Simulation summary

We ran PBE+D3(BJ) on neutral Se_{Ga} (site 2 of 2) in γ-gallium monoselenide in No. 160 (biaxially strained by -1% in the (0001) plane, cell of 28 atoms) and found that its net spin moment of the cell is 1.074 μB and its largest spin moment on one atom is 0.179 μB.
When Bi_{Zr} (site 1 of 2) in tetragonal ordered Hf0.25Zr0.75O2 in No. 121 (doped with 16.7% bismuth) is calculated with SCAN, the net spin moment of the cell is 1 μB and the largest spin moment on one atom is 0.193 μB.
When neutral O_{i} in monoclinic KFeCl4 (potassium tetrachloridoferrate(III)) in No. 14 (24-atom simulation cell) is calculated with DFT-r2SCAN, the net spin moment of the cell is 20 μB and the largest spin moment on one atom is 3.903 μB.
When a neutral C interstitial in CrAsBr in R3m (24-atom cell) is calculated with DFT-PBE, the net spin moment of the cell is 17.99 μB and the largest spin moment on one atom is 2.728 μB.
When N_{O} (site 3 of 5) in monoclinic GeO7Sc2Si in No. 8 (doped with 7.14% nitrogen) is calculated with DFT (LDA), the net spin moment of the cell is 1 μB and the largest spin moment on one atom is 0.671 μB.
When Co substituting for Ni (7-fold site) in Fe3Ni3Se8 in P-1 (1 in 6) is calculated with DFT (LDA) (remark: doubtful), the net spin moment of the cell is 3.256 μB.
When Bi_{Hf} in monoclinic ordered Hf0.5Zr0.5O2 in No. 11 (1 out of 4) is calculated with DFT-PBEsol (remark: doubtful: the moment doesn't fit the electron count, so bands are partly filled on this k-mesh), the net spin moment of the cell is 0.682 μB and the largest spin moment on one atom is 0.125 μB.
When Cu_{Mn} in monoclinic H2MnO2 in No. 12 (1 out of 6) is calculated with LDA+U, the net spin moment of the cell is 4 μB and the largest spin moment on one atom is 4.586 μB.
We ran DFT-PBE on B_{Si} in orthorhombic ordered Ge0.5Si0.5O2 in No. 65 (1 out of 4) (remark: doubtful: the moment doesn't fit the electron count, so bands are partly filled on this k-mesh) and found that its net spin moment of the cell is 0.648 μB and its largest spin moment on one atom is 0.161 μB.
We ran vdW-DF-cx on a neutral Cd vacancy in Cd3ZnSSe3 in R3m (32-atom cell) (remark: doubtful: the moment doesn't fit the electron count, so bands are partly filled on this k-mesh) and found that its net spin moment of the cell is 0.872 μB and its largest spin moment on one atom is 0.222 μB.
We ran DFT-PBEsol on Mg_{Li} in cubic ordered Na0.75Li0.25I in No. 215 (1 out of 4) (remark: doubtful: the moment doesn't fit the electron count, so bands are partly filled on this k-mesh) and found that its net spin moment of the cell is 0.750 μB and its largest spin moment on one atom is 0.212 μB.
We ran DFT-PBEsol on neutral V_{Ga} in rhombohedral ordered In0.5Ga0.5N in No. 160 (28-atom simulation cell) and found that its net spin moment of the cell is 2.923 μB and its largest spin moment on one atom is 0.436 μB.
We ran DFT-r2SCAN on Ge_{Ga} (site 1 of 2) in trigonal Ga2In2Se3Te in No. 156 (with 12.5% germanium and -3% equibiaxial strain parallel to (0001) in the ordered crystal's frame) (remark: doubtful: the moment doesn't fit the electron count, so bands are partly filled on this k-mesh) and found that its net spin moment of the cell is 0.567 μB and its largest spin moment on one atom is 0.084 μB.
When P_{S} in a sheet of ordered GeS0.5Se0.5 (biaxial strain ε∥ = -1.2%, P doping level 12.5%) is calculated with DFT-PBEsol (remark: doubtful), the net spin moment of the cell is 0.391 μB and the largest spin moment on one atom is 0.075 μB.
When neutral V_{Si} in monoclinic CO6Si2 in No. 5 (36-atom simulation cell) is calculated with DFT (LDA), the net spin moment of the cell is 3.999 μB and the largest spin moment on one atom is 0.736 μB.
When Bi substituting for Te (10-fold site) in K5Te3 in P-1 (1 in 12) is calculated with PBE0 (remark: doubtful), the net spin moment of the cell is 3 μB and the largest spin moment on one atom is 0.706 μB.
We ran DFT (LDA) on Zn_{Ga} (site 3 of 4) in trigonal ordered GaSe0.75S0.25 in No. 156 (-2.4% (0001) epitaxial strain, dopant fraction 1/16) (remark: doubtful) and found that its net spin moment of the cell is 0.475 μB and its largest spin moment on one atom is 0.036 μB.
When Sb_{Ti} in trigonal titanium tin sulfide (TiSnS4) in No. 164 (1 out of 4) is calculated with PBEsol0 (remark: doubtful), the net spin moment of the cell is 0.500 μB and the largest spin moment on one atom is 0.074 μB.
When a neutral F vacancy in Ca3PbF8 in Pm-3m (24-atom cell) is calculated with DFT-PBE, the net spin moment of the cell is 1 μB and the largest spin moment on one atom is 0.241 μB.
We ran DFT-PBEsol on neutral N_{Ge} in monoclinic GeN4Si2 in No. 9 (28-atom simulation cell) and found that its net spin moment of the cell is 1 μB and its largest spin moment on one atom is 0.318 μB.
When a neutral Ti vacancy (site 1 of 2) in Pb3ZrTi2O9 in P4mm (30-atom cell) is calculated with DFT (LDA) (remark: doubtful: the moment doesn't fit the electron count, so bands are partly filled on this k-mesh), the net spin moment of the cell is 1.094 μB and the largest spin moment on one atom is 0.597 μB.
We ran DFT-PBE on C_{N} (site 2 of 2) in β-trisilicon tetranitride in No. 176 (1 out of 16) and found that its net spin moment of the cell is 0.999 μB and its largest spin moment on one atom is 0.354 μB.
When Si_{N} (next to 2 In and 4 Sc) in orthorhombic yttrium scandium indium nitride (YSc2In2N5) in No. 71 (doped with 10% silicon) is calculated with DFT-r2SCAN (remark: doubtful: the moment doesn't fit the electron count, so bands are partly filled on this k-mesh), the net spin moment of the cell is 0.750 μB and the largest spin moment on one atom is 0.177 μB.
We ran DFT-PBE on Te_{Br} (site 2 of 2) in trigonal BrCl2Li3 in No. 156 (1 out of 8) and found that its net spin moment of the cell is 1 μB and its largest spin moment on one atom is 0.339 μB.
When neutral V_{As} in GaAs (gallium monoarsenide) (32-atom simulation cell) is calculated with WC (remark: doubtful), the net spin moment of the cell is 0.000 μB and the largest spin moment on one atom is 0.000 μB.
When neutral V_{P} in zinc-blende boron monophosphide (32-atom simulation cell) is calculated with LAK (remark: doubtful), the net spin moment of the cell is 1 μB.
When Fe_{Ti} in cubic barium tin titanium oxide (Ba2SnTiO6) in No. 225 (1 out of 4) is calculated with DFT-PBEsol (remark: doubtful), the net spin moment of the cell is 4 μB.
We ran DFT-PBE on Si_{N} (next to 6 Al) in cubic ordered Sc0.25Al0.75N in No. 221 (1 out of 16) and found that its net spin moment of the cell is 0.999 μB and its largest spin moment on one atom is 0.154 μB.
We ran rSCAN on neutral V_{Ca} in monoclinic CaCN2 (calcium carbodiimide) in No. 12 (biaxially strained by -0.5% in the (0001) plane, cell of 32 atoms) (remark: doubtful: the moment doesn't fit the electron count, so bands are partly filled on this k-mesh) and found that its net spin moment of the cell is 1.869 μB and its largest spin moment on one atom is 0.139 μB.
When S substituting for P in Al4PAs2Sb in Pmm2 (1 in 4) is calculated with DFT-PBE (remark: doubtful), the net spin moment of the cell is 0.317 μB and the largest spin moment on one atom is 0.056 μB.
When P substituting for O (4-fold site) in Be4TeO7 in F-43m (1 in 28) is calculated with DFT-PBEsol (remark: doubtful: the moment doesn't fit the electron count, so bands are partly filled on this k-mesh), the net spin moment of the cell is 1.517 μB and the largest spin moment on one atom is 0.453 μB.
We ran rev-vdW-DF2 on a neutral Mo vacancy (site 4 of 4) in Mo4SSe7 in P3m1 (36-atom cell) (remark: doubtful: the moment doesn't fit the electron count, so bands are partly filled on this k-mesh) and found that its net spin moment of the cell is 0.809 μB and its largest spin moment on one atom is 0.085 μB.